First-principles data

formula	space group	experiment	theory	bulk modulus [GPa]
B2 AgMg	Pm-3m	bulk modulus 66 GPa	DFT (PBEsol)	75